Simulation summary

Crystal & System & Method & Remark & Log10 of the net rate per site in s⁻¹, ignoring competing reactions (150 °C) & Log10 of the net rate per site in s⁻¹, ignoring competing reactions (250 °C) & Log10 of the net rate per site in s⁻¹, ignoring competing reactions (350 °C) & Log10 of the net rate per site in s⁻¹, ignoring competing reactions (450 °C) \\
\hline
methyl-terminated amorphous SiO$_2$ with residual OH (2.8 Si-CH$_3$ and 1.4 OH per nm²), a model of SiOCH & reaction O-H* + Ru(dmpd)2 → O-Ru(dmpd)* + Hdmpd (Ru(dmpd)2 = bis(2,4-dimethylpentadienyl)ruthenium), at a gas pressure of 10 Pa, in a 1.45 nm² simulation cell & transition-state theory on optB88-vdW//r2SCAN+rVV10 & r2SCAN+rVV10 missed its lab check on sticking probabilities; one patch of a glass that a learned potential made; the saddle may be that of another motion; the slab may have a lower form & -3.5 & -2.9 & -2.5 & -2.2 \\